Simulation summary

Cd2Mn5Fe2S10 [C2] / r2SCAN+rVV10 / lead of parallel spins over the best other order -303 meV per magnetic atom
Mn₂O(CN₂) [No. 5] / r2SCAN meta-GGA / lead of parallel spins over the best other order -158 meV per magnetic atom
Ba2MnIF5 [Immm] / r2SCAN meta-GGA / lead of parallel spins over the best other order -12 meV per magnetic atom
Mn(NH₃)S [No. 11] / r2SCAN+rVV10 / lead of parallel spins over the best other order -221 meV per magnetic atom
TlCrF3 [P3121] / r2SCAN+U+rVV10 / lead of parallel spins over the best other order 13 meV per magnetic atom
VTcBr₂Cl₄ [No. 5] / r2SCAN+U+rVV10 / lead of parallel spins over the best other order -59 meV per magnetic atom
Ti₅Mn₃N (titanium manganese nitride) [No. 123] / r2SCAN meta-GGA (remark: the magnetic order is undecided) / lead of parallel spins over the best other order -2 meV per magnetic atom
LaMn₂B₂ (lanthanum manganese boride) [No. 139] / r2SCAN meta-GGA / lead of parallel spins over the best other order 36 meV per magnetic atom
V₂PO₄N [No. 9] / r2SCAN+rVV10 / lead of parallel spins over the best other order -64 meV per magnetic atom
FeOCl·H₂O [No. 39] / r2SCAN+rVV10 / lead of parallel spins over the best other order -459 meV per magnetic atom
Re3MnRu [C2/m] / r2SCAN meta-GGA / lead of parallel spins over the best other order -165 meV per magnetic atom
IrTcF₈ (iridium technetium fluoride) [No. 15] / r2SCAN meta-GGA / lead of parallel spins over the best other order -15 meV per magnetic atom